First-principles data

At the HSE06 level, Arᵢ in antimonselite (antimony selenide) (remark: the guest may have taken a host atom's site; this charge state isn't settled) shows a nearest-neighbour Ar–Se distance, charge state +2 of 3.23 Å.